[PET-MAD-S 1.6 (machine-learned potential)] ScAl2In3N6 in P31m: polycrystalline shear wave velocity = 3.639 km s⁻¹, Debye temperature from elastic wave velocities = 508.5 K
[HISS] ZrNiGa in P-62m, Hf substituting for Zr, 1 in 9: mean density of states in a window of roughly ±0.4 eV centred on EF = 0.278 states/eV per atom
[HSE06 hybrid DFT] SnZrO3 in R-3, sheet, number of layers: 3: ionization potential = 5.34 eV
[DFT-LDA] Rh3Ni (110) surface in Pmmm, 6.5 Å thin film (remark: doubtful: the smearing may have much effect on the result): highest spin moment of any atom = 0.015 Bohr magnetons
[r2SCAN+SOC] Ti5Ru3 in P4/mmm (remark: doubtful: it includes the strain energy of another functional's geometry): enthalpy of formation = -0.65 eV/atom
[r2SCAN+rVV10] Fe2Pt3Ni3 in F222, neutral Pt vacancy (next to 4 Fe, 6 Ni and 2 Pt), 32-atom cell: mean density of states in a window of roughly ±0.4 eV centred on EF = 0.566 states/eV per atom, spin polarization around the Fermi energy = -47.34 %, total spin magnetic moment of the cell = 40.4 Bohr magnetons, highest spin moment of any atom = 3.428 Bohr magnetons
[r2SCAN meta-GGA] Sr2Ni2Pd4Sn in C2: average volume per atom = 19.1 A^3/atom
[DFT-LDA] InSb3S6 in P21/m, sheet, 2 layers (remark: doubtful: the cells may differ in a second way, such as a distortion that only some of them made, so their differences needn't come from the stated change): calculated Eg (direct) = 0.983 eV
[SevenNet-0 (machine-learned potential)] Hf3Zr3Ir4Cu2 in C2/m (remark: doubtful: it relaxed to a cell whose proportions differ from the given one's by over 8%): enthalpy of formation = -0.62 eV/atom
[DFT (PBEsol)] La4N2SSe2 in C2/m, (010) surface, 4.0 Å film: CBM depth below vacuum = 2.03 eV
[r2SCAN meta-GGA] NbW3 (110) surface in Fm-3m, 9.0 Å thin film: surface energy per unit area = 3.25 J/m2
[vdW-DF3-opt2] Sc2BiSe in R3m: mean density of states in a window of roughly ±0.4 eV centred on EF = 0.610 states/eV per atom
[r2SCAN meta-GGA] GeSi7 in P1, neutral Ge-on-Si antisite (site 5 of 14), Si-rich case, periodic cell with 32 atoms (remark: doubtful): ΔEf = -0.02 eV
[DFT (PBEsol)] Ca4Co4BC3 in I4mm: enthalpy of formation = -0.22 eV/atom
[DFT (PBEsol)] Cd5SeTe4 in I-4m2, P atom occupying a Te lattice site (site 2 of 2), on 1 of 12 sublattice sites (remark: doubtful: it relaxed to a cell whose proportions differ from the given one's by over 8%): substitution energy E_sub = 1.51 eV
[r2SCAN+rVV10] NiAu2In in P4/mmm, neutral Ni vacancy, cell size N_atoms = 32: mean density of states in a window of roughly ±0.4 eV centred on EF = 0.429 states/eV per atom